DFT results

Ca2AuIn in P4/mmm; r2SCAN meta-GGA; solar absorptance α_s (flat surface) 30 %; plasmonic quality factor −ε_1/ε_2 at 555 nm 1.18; reflectance (555 nm) 66 %; light transmittance τ_v of a layer of thickness 10 nm under daylight illumination 50 %; variation of reflectance R with polarisation at 555 nm 11 points
ScNiGa5 in P4/mmm; r2SCAN+rVV10; solar absorptance α_s (flat surface) 37 %; plasmonic quality factor −ε_1/ε_2 at 1064 nm 0.10; reflectance (1064 nm) 66 %; light transmittance τ_v of a layer of thickness 10 nm under daylight illumination 14 %; variation of reflectance R with polarisation at 1064 nm 9 points; ratio of the second-largest to the largest principal plasma energy 1
ScIr3C in Pm-3m; r2SCAN meta-GGA; solar absorptance α_s (flat surface) 49 %; plasmonic quality factor −ε_1/ε_2 at 450 nm 0.00; reflectance (450 nm) 54 %; variation of reflectance R with polarisation at 450 nm 0 points
Li3Ga in P63/mmc; r2SCAN meta-GGA; solar absorptance α_s (flat surface) 19 %; plasmonic quality factor −ε_1/ε_2 at 300 nm 0.90; reflectance (300 nm) 65 %; light transmittance τ_v of a layer of thickness 10 nm under daylight illumination 38 %
iridium monoboride in Cmcm; r2SCAN meta-GGA; solar absorptance α_s (flat surface) 54 %; plasmonic quality factor −ε_1/ε_2 at 633 nm 0.00; reflectance (633 nm) 47 %; light transmittance τ_v of a layer of thickness 10 nm under daylight illumination 23 %; variation of reflectance R with polarisation at 633 nm 9 points; mean interband contribution to Im ε between 800 and 2500 nm 7.4
Ca2Mg5Pd3 in P4/mbm; r2SCAN meta-GGA; solar absorptance α_s (flat surface) 21 %; plasmonic quality factor −ε_1/ε_2 at 633 nm 2.62; reflectance (633 nm) 83 %; light transmittance τ_v of a layer of thickness 10 nm under daylight illumination 54 %; variation of reflectance R with polarisation at 633 nm 6 points; ratio of the second-largest to the largest principal plasma energy 0.88
NiAs-type PtSb in P6_3/mmc; r2SCAN+rVV10; solar absorptance α_s (flat surface) 29 %; plasmonic quality factor −ε_1/ε_2 at 633 nm 0.79; reflectance (633 nm) 70 %; light transmittance τ_v of a layer of thickness 10 nm under daylight illumination 24 %; variation of reflectance R with polarisation at 633 nm 12 points; mean interband contribution to Im ε between 800 and 2500 nm 41.9
MgPtGe in Pnma; r2SCAN meta-GGA; solar absorptance α_s (flat surface) 37 %; plasmonic quality factor −ε_1/ε_2 at 633 nm 0.48; reflectance (633 nm) 59 %; light transmittance τ_v of a layer of thickness 10 nm under daylight illumination 32 %; variation of reflectance R with polarisation at 633 nm 4 points
CaCu2CdZn2 in Cmmm; r2SCAN meta-GGA; solar absorptance α_s (flat surface) 23 %; plasmonic quality factor −ε_1/ε_2 at 555 nm 1.57; reflectance (555 nm) 73 %; light transmittance τ_v of a layer of thickness 10 nm under daylight illumination 46 %; variation of reflectance R with polarisation at 555 nm 14 points; ratio of the second-largest to the largest principal plasma energy 0.86
CaPdSn2 in Cmcm; r2SCAN meta-GGA; solar absorptance α_s (flat surface) 44 %; plasmonic quality factor −ε_1/ε_2 at 633 nm 0.00; reflectance (633 nm) 50 %; light transmittance τ_v of a layer of thickness 10 nm under daylight illumination 26 %
SrPt2Si2 in I4/mmm; r2SCAN meta-GGA; solar absorptance α_s (flat surface) 36 %; plasmonic quality factor −ε_1/ε_2 at 800 nm 1.38; reflectance (800 nm) 76 %; light transmittance τ_v of a layer of thickness 10 nm under daylight illumination 48 %; variation of reflectance R with polarisation at 800 nm 0 points; ratio of the second-largest to the largest principal plasma energy 1
Hf2V3Os in P6_3/mmc; r2SCAN meta-GGA; solar absorptance α_s (flat surface) 38 %; plasmonic quality factor −ε_1/ε_2 at 450 nm 0.06; reflectance (450 nm) 55 %; variation of reflectance R with polarisation at 450 nm 7 points
KZr2Te3 in P-6m2; r2SCAN+rVV10; solar absorptance α_s (flat surface) 58 %; plasmonic quality factor −ε_1/ε_2 at 633 nm 0.00; reflectance (633 nm) 35 %
CaCdIn6 in Fm-3m; r2SCAN meta-GGA; solar absorptance α_s (flat surface) 12 %; plasmonic quality factor −ε_1/ε_2 at 633 nm 2.54; reflectance (633 nm) 89 %; light transmittance τ_v of a layer of thickness 10 nm under daylight illumination 20 %; variation of reflectance R with polarisation at 633 nm 0 points
CaCdPb in P-62m; r2SCAN meta-GGA; solar absorptance α_s (flat surface) 42 %; plasmonic quality factor −ε_1/ε_2 at 532 nm 0.15; reflectance (532 nm) 61 %; light transmittance τ_v of a layer of thickness 10 nm under daylight illumination 16 %; variation of reflectance R with polarisation at 532 nm 8 points; ratio of the second-largest to the largest principal plasma energy 1
Sc2HfSe3S in Amm2; r2SCAN+rVV10; solar absorptance α_s (flat surface) 61 %; plasmonic quality factor −ε_1/ε_2 at 633 nm 0.00; reflectance (633 nm) 11 %; light transmittance τ_v of a layer of thickness 200 nm under daylight illumination 9 %; variation of reflectance R with polarisation at 633 nm 5 points
Ti2Ag2Al in I4/mmm; r2SCAN meta-GGA; solar absorptance α_s (flat surface) 41 %; plasmonic quality factor −ε_1/ε_2 at 300 nm 0.04; reflectance (300 nm) 39 %; light transmittance τ_v of a layer of thickness 10 nm under daylight illumination 23 %; variation of reflectance R with polarisation at 300 nm 8 points; ratio of the second-largest to the largest principal plasma energy 1
ThSb in Fm-3m; r2SCAN meta-GGA; solar absorptance α_s (flat surface) 56 %; plasmonic quality factor −ε_1/ε_2 at 633 nm 0.00; reflectance (633 nm) 25 %; light transmittance τ_v of a layer of thickness 10 nm under daylight illumination 51 %
hexagonal Laves phase zirconium dialuminide; r2SCAN meta-GGA; solar absorptance α_s (flat surface) 43 %; plasmonic quality factor −ε_1/ε_2 at 250 nm 0.35; reflectance (250 nm) 53 %; variation of reflectance R with polarisation at 250 nm 1 points
PdAsS in Pmn21; r2SCAN meta-GGA; solar absorptance α_s (flat surface) 51 %; plasmonic quality factor −ε_1/ε_2 at 633 nm 0.00; reflectance (633 nm) 40 %
TiSnS2 in R-3m; r2SCAN+rVV10; solar absorptance α_s (flat surface) 42 %; plasmonic quality factor −ε_1/ε_2 at 633 nm 0.52; reflectance (633 nm) 54 %
Nb2CSe2 in P-3m1; r2SCAN meta-GGA; solar absorptance α_s (flat surface) 52 %; plasmonic quality factor −ε_1/ε_2 at 633 nm 0.00; reflectance (633 nm) 41 %; light transmittance τ_v of a layer of thickness 10 nm under daylight illumination 36 %
YBi2Te in P4/nmm; r2SCAN+rVV10; solar absorptance α_s (flat surface) 32 %; plasmonic quality factor −ε_1/ε_2 at 633 nm 0.63; reflectance (633 nm) 68 %
CaPtAl in Pnma; r2SCAN meta-GGA; solar absorptance α_s (flat surface) 38 %; plasmonic quality factor −ε_1/ε_2 at 633 nm 0.50; reflectance (633 nm) 59 %; light transmittance τ_v of a layer of thickness 10 nm under daylight illumination 35 %